formula & symmetry & case & functional & remark & volume [Å³ per atom] \\
\hline
GeSe$_{2}$ & Fdd2 & - & GGA-PBEsol & - & 28.7 \\
MgCdSe2 & P-6m2 & - & r²SCAN & - & 26.2 \\
Sr$_{2}$ZrTaO$_{6}$ & Fm$\bar{3}$m & -0.5% [110] uniaxial strain & PET-OMat-S (machine-learned potential) & - & 14.0 \\
ZrNb$_{3}$Se$_{8}$ & R$\bar{3}$m & (0001)-plane biaxial strain: +1.2% & rev-vdW-DF2 & - & 23.4 \\
Ag$_{5}$Se$_{2}$Cl & C2/m & (001)-plane biaxial strain: +0.8% & r²SCAN & - & 21.6 \\
La$_{2}$InTe & Pmmm & - & SCAN+rVV10 & - & 34.5 \\
Cs2Cd2PBi & P4mm & - & r²SCAN & - & 34.3 \\
Mg2SiGeO6 & P1 & +0.75% uniaxial strain along [001] & GGA-PBEsol & doubtful: it relaxed to a cell whose proportions differ from the given one's by over 8% & 10.7 \\
Mn5Co6Si & Immm & +3% biaxial strain in the (001) plane & GGA-PBEsol & - & 11.4 \\
MgCd$_{7}$O$_{8}$ & Cm & - & GGA-PBEsol & - & 15.7 \\
Bi4Sc4Se8TeS3 & Pm & - & rev-vdW-DF2 & - & 26.4 \\
RhSnTe & P2$_{1}$/c & 0.5 GPa & r²SCAN & - & 22.5 \\